DFT results

hcp iron, (10-11) facet by r2SCAN meta-GGA (remark: perhaps lowered by a distortion) => surface energy 1.6 J/m² [lab value: Fe (δ, Im-3m): mean surface energy = 2.08 J/m² (polycrystal)]
Zn2GaPN4 (I-4), (110) facet by r2SCAN meta-GGA => surface energy 2.8 J/m²